Calculated properties

crystal	system	theory	remark	result
the reaction CH2C(C)C(C)CH2* → CH2C(C)CC* + CH2* on Al/Ru-terminated RuAl(110)	-	rev-vdW-DF2	this method missed its lab check	forward activation barrier from the adsorbed reactant 1.36 eV
elementary step CHCCCHCCO* + * → CHCCCHC* + CO* on Ir(100)	-	rev-vdW-DF2	this method missed its lab check	forward activation barrier from the adsorbed reactant 0.59 eV
surface reaction Mo(CO)2_ads → Mo(CO)_ads + CO_ads on Mo(110) with a C precoverage of 11.6 × 10¹⁴ atoms/cm²	surface cell area 1.12 nm²	optB88-vdW//rev-vdW-DF2	the same calculation in rev-vdW-DF2 missed its lab check on clean surfaces' barriers; the surface itself rearranges; the layer rearranges into a lower form than its reference; the layer has a lower arrangement that the search missed; counts from the reactant's rearranged layer; the search may have missed a lower arrangement of the layer; may include a further rebuilding of the surface	forward activation barrier from the adsorbed reactant 1.26 eV; Ea,rev (from separately adsorbed products) 0.75 eV
(CH3)2NNH2* → N(CH3)2* + NH2* on CO/Ru(0001) (CO precoverage = 9.8 nm⁻²)	surface cell area 1.02 nm²	rev-vdW-DF2	this method missed its lab check on clean surfaces' barriers; the layer rearranges into a higher form than its reference, and a lower one may exist	forward activation barrier from the adsorbed reactant 1.09 eV; transition-state destabilization relative to the clean surface, both energies referenced to the gas (positive = less stable) 1.02 eV
elementary step CH2OH* + * → CH2* + OH* on Rh(100)	-	rev-vdW-DF2	this method missed its lab check	forward activation barrier from the adsorbed reactant 0.60 eV
reaction Al(CH3CH(CH2)CH3)I* → Al(CH3CH(CH2)CH3)* + I* on Al/Cu-terminated θ-CuAl2(101)	-	r2SCAN+rVV10//rev-vdW-DF2	the same calculation in rev-vdW-DF2 missed its lab check	forward activation barrier from the adsorbed reactant 0.19 eV
the reaction Ni(CH2CHCH2)2* → Ni(CH2CHCH2)(CH2CHCH)* + H* on Si-terminated NiSi2(111) precovered with 7.8 Cl per nm²	1.15 nm² cell	rev-vdW-DF2	this method missed its lab check on clean surfaces' barriers; it may split as it lands; the surface itself rearranges; the layer rearranges into a higher form than its reference, and a lower one may exist	forward activation barrier from the adsorbed reactant 2.14 eV
loss of one Br atom from adsorbed MoBr2 to the surface, forming MoBr* and Br*, on Si-terminated Mo5Si3(110)	-	rev-vdW-DF2	this method missed its lab check	forward activation barrier from the adsorbed reactant 1.37 eV
reaction NiCp(NO)* → Ni(NO)* + (Cp)* on Ni/Si-terminated NiSi(111) precovered with 2.6 H per nm²	surface cell area 1.16 nm²	optB88-vdW//rev-vdW-DF2	the same calculation in rev-vdW-DF2 missed its lab check on clean surfaces' barriers; DFT didn't follow the whole path	forward activation barrier from the adsorbed reactant 0.96 eV; TS energy vs. gas-phase reactant -1.41 eV; transition-state destabilization relative to the clean surface, both energies referenced to the gas (positive = less stable) 0.27 eV